Computed values

Q: What does r²SCAN+rVV10 give for the lithium tin nitride LiSnN (space group P63mc)?
A: The lattice thermal conductivity in its best direction at 300 K by the Boltzmann equation in r2SCAN is 9.76 W/(m K).

Q: What does r2SCAN meta-GGA give for the iron aluminum silicide Fe3Al2Si3 (space group P-1)?
A: The lattice thermal conductivity in its best direction at 300 K by the Boltzmann equation in r2SCAN is 12.42 W/(m K).